DFT results

harmonic transition-state theory on rev-vdW-DF2 gives the reaction Si(CH3)(OC(CF3)(CHC(CF3)(O)))* → hfac* + SiCH3* on Ir(111) (hfac: hexafluoroacetylacetonate) (remark: this method missed its lab check on barriers) a 200 °C forward rate constant, log10(k/s⁻¹) of 7.1, a 300 °C forward rate constant, log10(k/s⁻¹) of 8.2, a 400 °C forward rate constant, log10(k/s⁻¹) of 9.0 and a log10 of the reverse rate constant in s⁻¹ at 300 °C, per site at unit coverages of 10.3.

HSE06-D3(BJ)//r²SCAN+rVV10 gives the reaction In* + PMe3(g) → In(PMe3)* at a top In atom (originally bonded to 6 F) on (01-12) InF3 (1.17 nm² cell) (remark: not checked against measurements) a reaction energy of the ligand's uptake of -1.67 eV.

transition-state theory on r²SCAN+rVV10 (no better than guessing on published processes) gives the initial uptake of tricarbonyl(cycloheptatriene)molybdenum after the inhibitor aniline (100 Pa; a layer with a one-molecule gap in each cell wherever it stays) on clean Mo(110) compared with amorphous SiO2 with an OH density of 4.1 nm⁻² (precursor at 10 Pa) (remark: this method missed its lab check on sticking probabilities; first steps on ideal surfaces, not a film's selectivity; one patch of a glass that a learned potential made; the slab has a lower form; this approach missed its lab check on selectivity; uptake on Mo(110) may be too high; uptake on SiO2 may be too low) a log10(R_Mo(110)/R_SiO2) for uptake at 150 °C of 6.4.

r2SCAN gives a Zn atom (bonded to 4 O; 2.89 Å from the defect) at an O vacancy holding one H (charge -1; as H on metal; the missing O was bonded to 3 In; nearest metals In at 1.9 Å, In at 2.2 Å, In at 2.4 Å, In at 2.5 Å and Ga at 3.6 Å) in amorphous multicomponent oxide with In, Ga and Zn cations in a mole ratio of 5:1:6 (remark: not checked against measurements; a learned potential made the glass; it may ionize in a larger cell; metals trap two of the electrons, and in HSE06 such forms are almost never as stable as charge +1; includes a lasting rearrangement of the glass; without the cell's charged background, about 0.2 eV higher per unit of positive charge; with the core hole its sign may differ) an initial-state ΔBE(Zn 1s) vs. the Zn mean in the defect-free film of -0.31 eV and an initial-state Zn 1s core-level binding energy shift relative to the same atom in the defect-free structure of 0.23 eV.

PBE0-D3(BJ) on r²SCAN+rVV10 geometries gives one CO2 molecule in amorphous SiBCN with 8% H (modelled as Si28B24N54C8H10) (remark: not checked against measurements; the glass is a bond-switching model; for the intact gas, which may also react with the glass) an energy of solution at the energetically preferred site (w.r.t. the free gas, negative means bound, median of 5 model cells) of -0.51 eV.

r2SCAN predicts that an O atom (bonded to 1 Ga and 3 Zn; 3.17 Å from the defect) at interstitial H (charge -1; as H on metal; nearest metals Zn at 1.6 Å, Zn at 1.7 Å, Zn at 2.2 Å, Zn at 2.8 Å and Zn at 3.2 Å) in amorphous Ga-Zn oxide (Ga:Zn = 1:5) (remark: such values missed their lab check; a learned potential made the glass; usually not the lowest form at this charge; includes a lasting rearrangement of the glass) has a nuclear quadrupole coupling constant C_Q of ¹⁷O of 3.05 MHz and a quadrupolar asymmetry parameter η_Q of 0.46.

optB86b-vdW on r²SCAN geometries gives a Ta_Ti center in Ti2N (#136) (rich limits set by the pure elements or spontaneous vacancies, ignoring other compounds) (remark: not checked against measurements) an E_sol(Ta), Ti-rich, μ_Ta = E_bulk(Ta) of 0.67 eV and an E_sol(Ta), N-rich, μ_Ta = E_bulk(Ta) of -1.51 eV.

a collision-limit estimate on ωB97M-V//PBE0-D3(BJ) predicts that the gas-phase reaction Nb(CF3)Cl4 → NbCl4 + CF3 (remark: not checked against measurements) has a log10 of the upper limit to the high-pressure-limit rate constant (s⁻¹) at 200 °C of 4.3, a log10 of the upper limit to the high-pressure-limit rate constant (s⁻¹) at 300 °C of 6.8 and a log10 of the upper limit to the high-pressure-limit rate constant (s⁻¹) at 400 °C of 8.6.

HSE06 (relaxed in HSE06) predicts that hydrogen interstitial (H_i) in a-InGaZnO4 quenched at a rate of 270 K/ps (remark: a learned potential made the glass; not checked against measurements; the RPA puts such levels lower in energy) has an inter-sample SD of the (+1/-1) defect transition level from each charge state's minimum-energy site (non-hydride configurations excluded at q = -1) of 0.13 eV.

r²SCAN on r²SCAN+rVV10 geometries gives Al_Hf at the 180° domain wall on (110) in polar orthorhombic Hf0.5Zr0.5O2 (space group Pca2_1) (with the tetragonal pattern reversed and the polar layers in register, cations ordered in planes that alternate along c, charge -1, defect at (0, 0, 0) of the non-polar parent's cell, one defect per 74 Å² of wall, wall moving with oxygen crossing the cation plane) (remark: not checked against measurements; depends on the cell's width; uncorrected for its images' field, which can attract the wall) an easier-direction activation barrier for a domain-wall step across the defect of 0.284 eV, an activation energy of the single wall step that crosses the defect, taken in the harder direction of 0.458 eV, a largest overall uphill energy for the domain wall to get past the defect, easier of the two directions of 0.437 eV and a ΔE_barrier for the DW to pass the defect, overall, harder direction of 0.458 eV.

detailed balance with unit sticking on optB88-vdW//rev-vdW-DF2 gives RuI3 adsorbed on CsCl-type RuSi(110) with Ru/Si termination (remark: the same calculation in rev-vdW-DF2 missed its lab check on binding energies) a log10 of the rate constant for desorption in s⁻¹ at 200 °C of -35.4, a log10 of the rate constant for desorption in s⁻¹ at 300 °C of -25.9 and a log10 of the rate constant for desorption in s⁻¹ at 400 °C of -19.2.

CCSD(T)//ωB97X-D3(BJ) predicts that the gas-phase dissociation NCO → CN + O (parent molecule: the neutral radical of the isocyanato ligand) (remark: not checked against measurements) has a bond cleavage energy at 0 K of 5.69 eV.